Simulation summary

Calculations on the gas-phase dissociative ionization e⁻ + SiF3(iPr-amd) → SiF3⁺ + iPr-amd + 2 e⁻ (iPr-amd: N,N'-diisopropylacetamidinato) with ωB97M-V//ωB97X-D3(BJ) (remark: not checked against measurements) yield a thermodynamic energy threshold E_thr at 0 K of 13.87 eV.
Calculations on gas-phase PF₃⁺ formation via e⁻ + W(PF₃)₄ → W(PF₃)₃ + PF₃⁺ + 2e⁻ with B2GP-PLYP-D3(BJ)//ωB97X-D3(BJ) (remark: not checked against measurements) yield a thermodynamic energy threshold E_thr at 0 K of 13.20 eV.